First-principles data

monoclinic MgSn₅Te₆ (C2/m, no. 12), gold substituting for tin (Au_Sn) (site 2 of 3), substituted fraction x = 1/15; DFT-HSE06 (remark: doubtful: it includes the strain energy of another functional's geometry); substitutional energy: 1.0 eV
A15 Nb₃Si, tin substituting for niobium (Sn_Nb), substituted fraction x = 1/24; PET-OMAD-S (machine-learned potential); substitutional energy: 0.8 eV
monoclinic AsSBr (P2₁/m, no. 11), silicon substituting for arsenic (Si_As), substituted fraction x = 1/8; DFT (LDA) (remark: doubtful: it includes the strain energy of another functional's geometry); substitutional energy: 0.2 eV
fcc copper, substitutional bismuth impurity (Bi_Cu), substituted fraction x = 1/27; DFT-HSE06 (remark: doubtful: it includes the strain energy of another functional's geometry); substitutional energy: 1.1 eV
monoclinic MgCd₂Te₃ (Cc, no. 9), lead substituting for cadmium (Pb_Cd) (site 2 of 2), substituted fraction x = 1/12; DFT-HSE06; substitutional energy: 1.0 eV
monoclinic ZrTaIr₂Si₂ (P2₁/m, no. 11), germanium substituting for silicon (Ge_Si) (9-fold site), substituted fraction x = 1/8; PET-OMAD-S (machine-learned potential); substitutional energy: 0.9 eV
monoclinic ordered Sc₀.₈₇₅Al₀.₁₂₅N (P2/m, no. 10), arsenic substituting for nitrogen (As_N) (site 3 of 4), substituted fraction x = 1/16; DFT-HSE06 (remark: doubtful: it includes the strain energy of another functional's geometry); substitutional energy: 5.0 eV
orthorhombic Mg₂PtPd (Cmmm, no. 65), gold substituting for platinum (Au_Pt), substituted fraction x = 1/8; PET-OMat-S (machine-learned potential); substitutional energy: 0.7 eV
rhombohedral Pb₂TiSnO₆ (R3, no. 146), indium substituting for lead (In_Pb) (site 2 of 2), substituted fraction x = 1/8; r2SCAN+rVV10 (remark: doubtful: it includes the strain energy of another functional's geometry); substitutional energy: 1.2 eV
rhombohedral Zr₆NO (R3̄, no. 148), arsenic substituting for nitrogen (As_N), substituted fraction x = 1/4; r2SCAN+SOC; substitutional energy: 3.0 eV
CuMoO4-III (P-1), Pd substituting for Cu, 1 in 4; DFT-r2SCAN (remark: not the ground state; doubtful); substitutional energy: 1.0 eV
MAX-phase Ti₂GaC, tungsten substituting for titanium (W_Ti), substituted fraction x = 1/16; WC (remark: doubtful: it includes the strain energy of another functional's geometry); substitutional energy: 0.8 eV
trigonal ordered Mg₀.₁₂₅Cd₀.₈₇₅S₀.₁₂₅Se₀.₈₇₅ (P3m1, no. 156), gallium substituting for cadmium (Ga_Cd) (site 6 of 7), substituted fraction x = 1/21; AM05 (remark: doubtful: it includes the strain energy of another functional's geometry); substitutional energy: 0.8 eV
orthorhombic ordered Hg₀.₇₅Zn₀.₂₅S₀.₅Se₀.₅ (Pmm2, no. 25), phosphorus substituting for sulfur (P_S) (next to 4 Hg), substituted fraction x = 1/8; DFT-HSE06; substitutional energy: 1.7 eV
orthorhombic La₂Pt₃GaSi₄ (C222, no. 21), lutetium substituting for lanthanum (Lu_La), substituted fraction x = 1/6; r2SCAN+D3(BJ)-ATM (remark: doubtful: it includes the strain energy of another functional's geometry); substitutional energy: 0.9 eV
Mg2TiO4 (P4122), Sb substituting for Mg (4-fold site), 1 in 8; DFT-PBEsol; substitutional energy: 5.5 eV
orthorhombic ordered Cd₀.₇₅Zn₀.₂₅S₀.₅Te₀.₅ (Pmm2, no. 25), arsenic substituting for tellurium (As_Te) (next to 2 Cd and 2 Zn), substituted fraction x = 1/8; DFT-r2SCAN; substitutional energy: 1.3 eV
triclinic Mo₂RuSe₄ (P1̄, no. 2), sulfur substituting for selenium (S_Se) (site 4 of 4), substituted fraction x = 1/16; DFT-HSE06; substitutional energy: -0.2 eV
cubic Ti₂Ni (Fd3̄m, no. 227), tin substituting for nickel (Sn_Ni), substituted fraction x = 1/8; MS1 (remark: doubtful: it includes the strain energy of another functional's geometry); substitutional energy: 0.3 eV
trigonal Nb₃MoAl₂C₂ (P3m1, no. 156), chromium substituting for niobium (Cr_Nb) (site 1 of 3), substituted fraction x = 1/12; DFT-PBEsol; substitutional energy: 1.2 eV
trigonal IrGe₄ (P3₁21, no. 152), zinc substituting for germanium (Zn_Ge) (site 2 of 3), substituted fraction x = 1/24; PET-OMAD-S (machine-learned potential); substitutional energy: 0.6 eV
hexagonal Zr₆CoIn₂ (P6̄2m, no. 189), tantalum substituting for zirconium (Ta_Zr) (13-fold site), substituted fraction x = 1/18; DFT-PBEsol; substitutional energy: 0.9 eV
tetragonal YRuGa₅ (P4/mmm, no. 123), silver substituting for ruthenium (Ag_Ru), substituted fraction x = 1/4; optB88-vdW (remark: doubtful: it includes the strain energy of another functional's geometry); substitutional energy: 1.4 eV
Ti5Ta3C4 (Cm), Si substituting for C (next to 2 Ta and 4 Ti), 1 in 8; MS1 (remark: doubtful: it includes the strain energy of another functional's geometry); substitutional energy: 3.5 eV
hexagonal Bi₂Si₃O₉ (P6₃/m, no. 176), sodium substituting for bismuth (Na_Bi), substituted fraction x = 1/4; DFT-PBEsol; substitutional energy: 2.3 eV
O1-nickel(IV) oxide (P3̄m1, no. 164), cobalt substituting for nickel (Co_Ni), substituted fraction x = 1/9; vdW-DF-cx (remark: doubtful: it includes the strain energy of another functional's geometry); substitutional energy: -0.5 eV
tetragonal ordered Ga₀.₇₅Al₀.₂₅P₀.₅As₀.₅ (P4̄m2, no. 115), zinc substituting for aluminum (Zn_Al), substituted fraction x = 1/4; DFT-r2SCAN; substitutional energy: 1.4 eV
Ti4InSnC2 (P-6m2), Al substituting for In, 1 in 4; DFT-PBEsol; substitutional energy: 0.1 eV
monoclinic Ca₄Bi₆O₁₃ (Pm, no. 6), potassium substituting for calcium (K_Ca), substituted fraction x = 1/8; DFT-PBEsol; substitutional energy: 4.5 eV
orthorhombic BaPbSn₂O₆ (Pmm2, no. 25), potassium substituting for barium (K_Ba), substituted fraction x = 1/4; DFT-PBEsol; substitutional energy: 4.5 eV
In (I4/mmm), Hg substituting for In, 1 in 32; DFT-r2SCAN; substitutional energy: 0.1 eV
Bi2O2Se (I4/mmm), Fe substituting for Bi, 1 in 10; DFT (LDA) (remark: doubtful: it includes the strain energy of another functional's geometry); substitutional energy: 1.0 eV